Calculated properties

When CsGeSe2 (C2/m) is calculated with r²SCAN+rVV10, the minimum energy separation to the next conduction band for states near the CBM is 1.05 eV, the smallest principal value of the conduction-band effective mass tensor is 0.48 m_e, the largest principal value of the conduction-band effective mass tensor is 1.47 m_e, the energy separation between the CBM and the opposite-spin conduction band edge is 0.00 eV, the energy of the next band above the CBM at the same k-point, relative to the CBM is 1.54 eV and the smallest separation ΔE_min to the next band for near-edge hole states is 0.04 eV. We ran r²SCAN+rVV10 on the ordered Ba0.5Ca0.5Te(10-14) surface (R-3m, rhombohedral) and found that its VBM depth below vacuum is 4.60 eV. We ran r2SCAN on BiAlWO6 (Pna21, orthorhombic) and found that its net magnetic moment μ is 0.00 μB per atom. When coesite (silicon dioxide) is calculated with r2SCAN, the bulk modulus K is 105 GPa. Experimentally, it has a bulk modulus of 96 GPa (coesite, single crystal, isothermal, static compression). When BaCu2O4 (Cmmm) is calculated with r²SCAN+rVV10, the bulk modulus K is 73 GPa. We ran band alignment in G0W0 (on r²SCAN's bands) on the PtBr2F2(100) surface (C2/c, monoclinic) and found that its ionization energy (G0W0) is 8.48 eV and its G0W0 electron affinity of the most stable surface is 5.36 eV. We ran r²SCAN+D4 on RhMoTe4 (Pmn21, orthorhombic) and found that its theoretical band gap is 0.00 eV. When the LiIrPd3Zn3(11-23) surface (R-3m, rhombohedral) is calculated with r2SCAN, the surface energy σ is 1.73 J/m2. We ran the study of a defect (r²SCAN, against HSE06's band edges) on the point defect Mn(Fe) in FeSi15H14 (P1, triclinic) and found that its defect formation energy E_f (EF at midgap, most favorable chemical potentials) is 0.04 eV. When TlSbO3 (R-3, rhombohedral) is calculated with HSE06, the theoretical band gap is 3.27 eV. We ran HSE06+D3 on potassium cesium antimonide (P-3m1, trigonal) and found that its average volume per atom is 42.9 Å³ per atom. We ran r2SCAN on the (01-11) surface of Sr2SeF2 (P-3m1) and found that its VBM depth below vacuum is 4.55 eV.